Calculated properties

Calculations on missing oxygen atom in amorphous Ga-Zn oxide with an Ga-to-Zn atomic ratio of 1:5 (150-atom model no. 6) with HISS + transition-state theory with r²SCAN prefactors (remark: a learned potential made the glass; not checked against measurements; corrected for the glass's own relaxation) yield a base-10 logarithm of the defect diffusivity in cm²/s at 100 °C, Fermi energy at the conduction band edge, with trapping at charge 0 of -25.1, a base-10 logarithm of the defect diffusivity in cm²/s at 200 °C, Fermi energy at the conduction band edge, with trapping at charge 0 of -19.8, a base-10 logarithm of the defect diffusivity in cm²/s at 300 °C, Fermi energy at the conduction band edge, with trapping at charge 0 of -16.3 and a base-10 logarithm of the defect diffusivity in cm²/s at 400 °C, Fermi energy at the conduction band edge, with trapping at charge 0 of -13.8.
Calculations on an adlayer of SiF on Mo(111) (1.2 nm² cell) with rev-vdW-DF2 yield a work function for an areal density of 0.8 adsorbates per nm² of 4.65 eV, a Δq_Bader per adsorbate (mean, negative for electron gain) at 0.8 nm⁻² of -0.50 e, a work function for an areal density of 2.5 adsorbates per nm² of 5.00 eV, a Δq_Bader per adsorbate (mean, negative for electron gain) at 2.5 nm⁻² of -0.56 e, a work function for an areal density of 5.8 adsorbates per nm² of 5.91 eV and a Δq_Bader per adsorbate (mean, negative for electron gain) at 5.8 nm⁻² of -0.45 e.
Calculations on a free-standing (010) slab of polar orthorhombic (Pca21) HfO2 with 6 cation layers (bare slab, in-plane cell relaxed, areas taken before relaxation, polar axis [001]) with one-shot HSE06 on r²SCAN+rVV10 orbitals and geometries (remark: this method missed its lab check; the k-mesh can miss a band edge) yield an IP (bulk VBM, average of both sides) of 8.70 eV.
With r2SCAN, we obtain for Hf on Os's site at the I2 stacking fault on (0001) in Os (P63/mmc) (remark: this method missed its lab check) a Δγ per 1% of sites (dilute random solution estimate) of -31.0 mJ/m².
Calculations on P occupying an interfacial Si site in the coincidence-matched Si-terminated CoSi2(111)/N-terminated WC-type TaN(0001) heterostructure (substituting on the most open Si site, one solute atom per 0.86 nm², matched at 7:12 surface cells, rotated by 10.9°, TaN strained by -2.2% and -2.2%) with r2SCAN (remark: not checked against measurements; an idealized interface, with no sites tried inside the TaN; a lower structure may exist; the clean interface may be only metastable) yield a solute segregation energy, referenced to a substitutional site in bulk CoSi2 (negative values favour segregation) of 0.05 eV.
Calculations on Al(C2H5)Cl on Al-terminated θ-CuAl2(001) with rev-vdW-DF2 (remark: this method missed its lab check) yield a formation energy ΔEf with respect to solid aluminum and gaseous CH4, HCl and H2 of -0.73 eV.
With B2GP-PLYP-D3(BJ)//ωB97X-D3(BJ), we obtain for the reaction SiF2Br2(g) + e⁻ → SiF2Br(g) + Br⁻(g) (remark: not checked against measurements) a thermochemical onset at 0 K of 0.79 eV.
With HSE06 on r²SCAN geometries, we obtain for antimony-doped SiGe (F-43m) with a dopant concentration of 8.7×10²⁰ atoms/cm³ (3.7% of the silicon replaced) (ordered alloy, periodic dopants in charge state q = 0, undoped lattice parameters from r2SCAN, w/o SOC) (remark: this method missed its lab check) a computed energy gap change due to doping, between the band edges of host character of -0.042 eV.
Calculations on a RhAl(001)/PbTiO3(001)/RhAl(001) capacitor (P4mm film, Rh-terminated electrodes) under short-circuit boundary conditions (16 cation planes thick, ending in TiO2 below and PbO above, CsCl-type RhAl strained to fit the film, abrupt single-domain model, at the bottom electrode) with PBEsol on r²SCAN+rVV10 geometries (remark: the same calculation in r2SCAN+rVV10 missed its lab check; the electrode is strained by up to 7.8%; carriers spilled into the film in r2SCAN+rVV10, so barriers and fields reflect a pinned band edge, not the interface; includes any change in the interface's bonding) yield a ΔφBn on switching P from pointing toward the electrode to pointing away from it of 1.15 eV.
With rev-vdW-DF2 with HSE06 band edges, we obtain for C_As in cubic AlIn3As4 (P-43m, cubic) (ordered alloy, chemical potentials referenced to the elemental phases) (remark: not checked against measurements) a defect formation enthalpy with the Fermi energy at midgap of 2.52 eV and a stable charge state q at midgap EF of -1 e.
Calculations on a Zn atom (bonded to 4 O; 3.25 Å from the defect) at an O vacancy holding one H (charge +1; as H on metal; the missing O was bonded to 2 In and 1 Ga; nearest metals Ga at 1.8 Å, In at 2.3 Å, In at 2.7 Å, Zn at 3.2 Å and In at 3.5 Å) in a-InGaZnO4 at a low density of 4.75 g/cm³ with r2SCAN (remark: such values missed their lab check; a learned potential made the glass) yield a ⁶⁷Zn quadrupole coupling constant (C_Q) of 14.4 MHz and an electric-field-gradient (EFG) asymmetry η of 0.57.
Calculations on SiBr2Cl(ads) → SiBr2(ads) + Cl(ads) on Si-terminated tetragonal MoSi2(112) with harmonic transition-state theory on r²SCAN+rVV10//rev-vdW-DF2 (remark: the same calculation in rev-vdW-DF2 missed its lab check on barriers; the saddle has no imaginary mode on a rigid slab) yield a log10 kf(200 °C) in s⁻¹ of 9.6, a log10 kf(300 °C) in s⁻¹ of 10.1, a log10 kf(400 °C) in s⁻¹ of 10.5 and a 300 °C reverse rate constant per site at unit coverages, log10(k/s⁻¹) of 6.3.
Calculations on the Ge + Pb system (two neutral atoms in free space) (lowest electronic state found, head-on collision, vs. center-of-mass energy) with scalar-relativistic PBE0 (remark: not checked against measurements; lacks spin-orbit coupling, which matters here) yield a minimum internuclear distance at a collision energy of 1 eV of 1.964 Å, a minimum internuclear distance at a collision energy of 3 eV of 1.856 Å, a minimum internuclear distance at a collision energy of 10 eV of 1.659 Å, a minimum internuclear distance at a collision energy of 30 eV of 1.432 Å and a minimum internuclear distance at a collision energy of 100 eV of 1.167 Å.
With HSE06, we obtain for orthorhombic Ni4YSi (Cmmm, orthorhombic) (cell chosen so that a < b) (remark: not checked against measurements; this method has a lower state, which isn't used) a Sharvin conductance per unit area through the (111) plane of 0.619 ×10¹⁵ S/m² and a mean ballistic G/A, averaged over all planes of 0.629 ×10¹⁵ S/m².
Calculations on HBr/Pd(111), clean surface (coverage 0.95 per nm², reacted: split into Br (on Pd) and H (on Pd), 1 Br-H bond opened) with RPBE (remark: the same calculation in r2SCAN+rVV10 missed its lab check) yield an adsorption energy with surface reaction, referenced to the gas-phase molecule (exothermic negative) of -1.37 eV.
With rev-vdW-DF2//r²SCAN+rVV10, we obtain for AsH3 adsorbed on the hydroxylated (10-10) surface of wurtzite ZnO carrying 3.0 terminal OH, 3.0 bridging OH and 3.0 H2O per nm² (molecular adsorption, coverage 0.75 nm⁻²) (remark: not checked against measurements) an adsorption energy (negative if bound) of -0.26 eV.
Calculations on the reaction MoCl5 → MoCl3* + Cl* + Cl* (in which further bonds part too) on clean C54-TiSi2(001) surface (surface cell area 1.57 nm²) with r²SCAN+rVV10 (remark: other bonds change too; the slab has a lower form) yield a dTS(Mo–Cl) of the bond cleaved in the reaction of 3.35 Å, a lower bound on ν_imag of the transition state of 63 cm⁻¹ and a zero-point vibrational energy (ZPVE) correction to the transition-state energy vs separated reactants of 0.04 eV.
With transition-state theory on r²SCAN+rVV10, we obtain for the reaction Be (adatom) + Al (top layer) → Be (top layer) + Al (adatom) (an adatom's exchange into the top layer) on clean AlN(11-20) surface (1.07 nm² supercell) (remark: not checked against measurements) a log10 of the rate coefficient for crossing the barrier, in s⁻¹, at 1100 °C of 8.7, a log10 of the rate coefficient for crossing the barrier, in s⁻¹, at 1350 °C of 9.3 and a log10 of the rate coefficient for crossing the barrier, in s⁻¹, at 1600 °C of 9.8.
With rev-vdW-DF2//r²SCAN+rVV10, we obtain for HfCl4 adsorbed on a full inhibitor layer of butanethiol (bound by BuSH → C4H9S* + H*; 2.5 per nm²) on bare TiC(100) surface (surface cell area 1.21 nm²) (remark: not checked against measurements) an adsorption energy of the intact molecule, negative when bound of -2.36 eV.
With r²SCAN + T-matrix and Boltzmann transport, we obtain for Ta_Ga in gallium mononitride (1×10²⁰ cm⁻³ of defects in the +2 charge state, neglecting phonon-carrier scattering) (remark: this method missed its lab check on dopants that give free carriers; the defect's scattering is probably a little low) a mean phonon relaxation rate due to defect scattering at 1 THz of 0.17 ns⁻¹, a mean phonon relaxation rate due to defect scattering at 1.5 THz of 0.99 ns⁻¹, a mean phonon relaxation rate due to defect scattering at 2 THz of 3.9 ns⁻¹, a mean phonon relaxation rate due to defect scattering at 3 THz of 50 ns⁻¹, a mean phonon relaxation rate due to defect scattering at 4 THz of 87 ns⁻¹ and a mean phonon relaxation rate due to defect scattering at 6 THz of 47 ns⁻¹.
Calculations on the P + Pt system (two neutral atoms in free space) (zero of energy at infinitely separated atoms, lowest electronic state obtained) with scalar-relativistic r²SCAN (remark: not checked against measurements; lacks spin-orbit coupling, which matters here) yield an E_int at R = 1 Å of 123.3 eV, an E_int at R = 1.1 Å of 75.06 eV, an E_int at R = 1.2 Å of 45.04 eV, an E_int at R = 1.3 Å of 25.99 eV, an E_int at R = 1.4 Å of 13.92 eV and an E_int at R = 1.5 Å of 6.240 eV.
With r²SCAN with semicore states, we obtain for a Zn atom (bonded to 4 O at 1.90 to 2.05 Å) in amorphous In-Ga-Zn oxide (In:Ga:Zn = 2:2:1) (defect-free, quenched sample 8) (remark: such values missed their lab check; a learned potential made the glass) a ⁶⁷Zn quadrupole coupling constant (C_Q) of 26.0 MHz.
Calculations on Zn at the Σ17(410)[001] STGB in fcc Cu (replacing Cu at the most open boundary site, coverage of one solute atom per 0.79 nm²) with r2SCAN (remark: this method missed its lab check) yield a segregation energy from substitutional solution in bulk copper (negative when the solute is bound) of -0.19 eV.
Calculations on the etch step (*O)2SiF2 + H2S(g) → (*O)SiF2(SH) + *OH (H2S breaking the Si-O back bond) on α-quartz SiO2(0001) surface with 9.7 geminal OH groups per nm² (cell area 1.44 nm²) with HSE06-D3(BJ)//r²SCAN+rVV10 with a ωB97M-V cluster correction (remark: not checked against measurements) yield an energy change on adsorption of the intact reactant (negative if bound) of -0.51 eV and a product energy minus the sum of the isolated reactant energies of 0.43 eV.
With r²SCAN+rVV10, we obtain for EtSH adsorbed on bare bixbyite Y2O3(111) (molecular adsorption, coverage 0.52 nm⁻²) (remark: at best metastable, as a reacted form is lower in r2SCAN+rVV10) a Bader charge on the adsorbate (net, positive for electron loss) of -0.01 e and an E_vac(after adsorption) − E_vac(before adsorption) of -0.39 eV.
Calculations on V_Os in cubic osmium monosilicide (Pm-3m, cubic) with RPBE + dilute-defect thermodynamics with r²SCAN vibrations (remark: the same calculation in r2SCAN missed its lab check on diffusion in compounds; uses lower magnetic states in which it wasn't relaxed) yield a log10 of the equilibrium defect concentration per lattice site at 400 °C in the stoichiometric crystal of -7.1, a base-10 logarithm of the equilibrium number of defects per lattice site at 400 °C in off-stoichiometric material with 0.2 at.% excess osmium of -11.7 and a base-10 logarithm of the equilibrium number of defects per lattice site at 400 °C in off-stoichiometric material with 0.2 at.% excess silicon of -2.4.
With ωB97M-V//ωB97X-D3(BJ), we obtain for the gas-phase dissociative electron attachment e⁻ + RuO3 → RuO2 + O⁻ (remark: not checked against measurements; unsure, as CCSD(T) disagrees) a thermochemical onset at 0 K of 2.40 eV.
Calculations on an O atom (bonded to 4 In at 2.20 to 2.36 Å) in amorphous oxide with a metal composition of In:Ga:Zn = 2:1:2 (quenched sample no. 3, free of defects) with LAK on r²SCAN geometries (remark: such values missed their lab check; a learned potential made the glass) yield a nuclear quadrupole coupling constant C_Q of ¹⁷O of -2.28 MHz.
Calculations on the reaction N-H* + SiMe3(NMe2) → N-SiMe3* + HNMe2 (SiMe3(NMe2) = (dimethylamino)trimethylsilane) on AlN(0001) fully covered by NH2 and NH3 in a 3:1 ratio, one per top Al site (surface cell area 1.00 nm²) with optB88-vdW//r²SCAN+rVV10 (remark: r2SCAN+rVV10 missed its lab check on barriers; a lower path may exist; the polar slab has an unscreened field) yield an energy barrier with respect to the adsorbed state of 2.63 eV and a transition-state level, with the zero of energy at the separated reactants of 1.87 eV.
With scalar-relativistic r²SCAN, we obtain for the B + Sc system (two neutral atoms in free space) (lowest electronic state found, head-on collision, vs. center-of-mass energy) (remark: not checked against measurements) a minimum internuclear distance at a collision energy of 1 eV of 1.460 Å, a minimum internuclear distance at a collision energy of 3 eV of 1.339 Å, a minimum internuclear distance at a collision energy of 10 eV of 1.127 Å, a minimum internuclear distance at a collision energy of 30 eV of 0.924 Å, a minimum internuclear distance at a collision energy of 100 eV of 0.706 Å and a minimum internuclear distance at a collision energy of 300 eV of 0.4939 Å.
Calculations on one Mo adatom on pristine θ-TaN(0001) with Ta termination with RPBE (remark: the same calculation in r2SCAN+rVV10 missed its lab check on barriers) yield an activation energy for adatom hopping along the easiest direction of 0.277 eV.
With r²SCAN with HSE06 band edges, we obtain for Sn on Si's site in HfSiO4 (I41/amd) (with the pure elements as reservoirs) (remark: not converged with the cell's size; not checked against measurements) a defect formation enthalpy with the Fermi energy at midgap of 6.30 eV and a stable charge state q at midgap EF of 0.00 e.